Computed values

Formula & Symmetry & Theory & Result \\
\hline
Ni$_{5}$Ge & C2/m & vdW-DF2 & electronic density of states near the Fermi level (within about 0.2 eV) 1.257 states/eV per atom; spin polarization near E$_{F}$ -28.90 %; highest spin moment of any atom 0.200 μB \\
Y3Te2S2 & C2/m & r²SCAN & electronic density of states near the Fermi level (within about 0.2 eV) 0.356 states/eV per atom \\
W$_{3}$CrC$_{2}$N$_{2}$ & P$\bar{6}$m2 & GGA-PBEsol & electronic density of states near the Fermi level (within about 0.2 eV) 0.348 states/eV per atom \\
La$_{2}$AgO$_{3}$H & Immm & WC & electronic density of states near the Fermi level (within about 0.2 eV) 0.106 states/eV per atom \\